{"compound": "PaPSe", "space_group": "No. 139", "method": "r2SCAN", "plasma frequency [eV]": 2.12, "rms Fermi velocity [×10⁵ m/s]": 2.33, "resistivity times mean free path [×10⁻¹⁶ Ω m²]": 28.5, "lowest plasma frequency [eV]": 0.70, "highest plasma frequency [eV]": 2.55, "resistivity times mean free path along best axis [×10⁻¹⁶ Ω m²]": 20.1}
{"compound": "LiLuF4", "space_group": "I41/a", "method": "r2SCAN", "mean electron effective mass [electron masses]": 0.57}
{"compound": "Sr3Mg9Zn2", "space_group": "Immm", "method": "r2SCAN", "colour CIELAB (L*)": 88, "colour CIELAB (a*)": 0.00, "colour CIELAB (b*)": 3, "colour CIELAB (C*)": 3}
{"compound": "Sc6SiAs2Se3", "space_group": "No. 12", "method": "r2SCAN", "colour CIELAB (L*)": 66, "colour CIELAB (a*)": 1, "colour CIELAB (b*)": 2, "colour CIELAB (C*)": 2}
{"compound": "Ti4Nb3Mo4", "space_group": "C2/m", "method": "r2SCAN", "colour CIELAB (L*)": 80, "colour CIELAB (a*)": 2, "colour CIELAB (b*)": 3, "colour CIELAB (C*)": 3}
{"compound": "ZnPd4Y2Si3", "space_group": "No. 115", "method": "r2SCAN", "plasma frequency [eV]": 4.62, "rms Fermi velocity [×10⁵ m/s]": 5.59, "resistivity times mean free path [×10⁻¹⁶ Ω m²]": 13.3, "lowest plasma frequency [eV]": 3.66, "highest plasma frequency [eV]": 5.04, "resistivity times mean free path along best axis [×10⁻¹⁶ Ω m²]": 11.0}
{"compound": "ErPtSi", "space_group": "Pnma", "method": "r2SCAN", "states at the Fermi level [per eV per atom]": 0.39}
{"compound": "IrNiZr2", "space_group": "No. 31", "method": "r2SCAN", "elastic constant (C11) [GPa]": 231, "elastic constant (C12) [GPa]": 132, "elastic constant (C13) [GPa]": 155, "elastic constant (C22) [GPa]": 167, "elastic constant (C23) [GPa]": 160, "elastic constant (C33) [GPa]": 231}
{"compound": "Cs3ScBi2", "space_group": "Ibam", "method": "r2SCAN+rVV10", "electrons per atom (filled shells, Cs 5p)": 6.0, "band centre from the valence band top (filled shells, Cs 5p) [eV]": -9.95, "electrons per atom (filled shells, Sc 3d)": 1.6, "band centre from the valence band top (filled shells, Sc 3d) [eV]": -1.04, "electrons per atom (filled shells, Bi 6s)": 1.8, "band centre from the valence band top (filled shells, Bi 6s) [eV]": -9.73}
{"compound": "MnGa2TeO8", "space_group": "Cmmm", "method": "r2SCAN+U shifted to the HSE06 gap", "refractive index at 589 nm (along a)": 2.31, "refractive index at 589 nm (along b)": 2.09, "refractive index at 589 nm (along c)": 2.31}
{"compound": "CaY2InO", "space_group": "P4/mmm", "method": "r2SCAN", "interband ε2 (3 eV)": 9.2, "interband ε2 (5 eV)": 6.0}
{"compound": "RbSi", "space_group": "P-43n", "method": "r2SCAN", "electrons per atom (filled shells, Rb 4p)": 6.0, "band centre from the valence band top (filled shells, Rb 4p) [eV]": -12.15, "electrons per atom (filled shells, Si 3p)": 3.1, "band centre from the valence band top (filled shells, Si 3p) [eV]": -1.66}
{"compound": "Cs2BO2(OH)", "space_group": "Pnma", "method": "r2SCAN", "field gradient Vzz (H) [×10²¹ V/m²]": 2.89, "field gradient's asymmetry (H)": 0.04, "quadrupole coupling size (H) [MHz]": 0.200, "highest NQR line (H) [MHz]": 0.152, "field gradient Vzz (B) [×10²¹ V/m²]": 2.45, "field gradient's asymmetry (B)": 0.75}
{"compound": "Ni4Co3Hf2", "space_group": "No. 69", "method": "r2SCAN", "states at Fermi level with spin-orbit coupling [per eV per atom]": 0.70, "cohesive energy with spin-orbit coupling [eV/atom]": 5.26}
{"compound": "LiAl(IO3)4", "space_group": "P-1", "method": "r2SCAN+rVV10", "nearest neighbours (I–O) [Å]": 1.80, "nearest neighbours (Al–O) [Å]": 1.89, "nearest neighbours (Li–O) [Å]": 2.01}
{"compound": "Sn2Pd2ScLa", "space_group": "No. 164", "method": "r2SCAN", "reflectance (450 nm) [%]": 43, "reflectance (550 nm) [%]": 43, "reflectance (633 nm) [%]": 39, "reflectance (650 nm) [%]": 39}